Simulation summary

Task: estimate the r²SCAN result for Li substituting for Al in zinc-blende AlP.
Answer: nearest-neighbour Li–P distance, charge state -1 2.37 Å, off-center displacement of Li (charge state -1) 0.05 Å, nearest-neighbour Li–P distance, charge state -2 2.37 Å and off-center displacement of Li (charge state -2) 0.05 Å

Q: What does HSE06 give for Li on Al's site in InAl3P4 [P-43m] (an ordered alloy)?
A: The nearest-neighbour Li–P distance, charge state -1 is 2.38 Å, the off-center displacement of Li (charge state -1) is 0.08 Å, the nearest-neighbour Li–P distance, charge state -2 is 2.42 Å and the off-center displacement of Li (charge state -2) is 0.01 Å.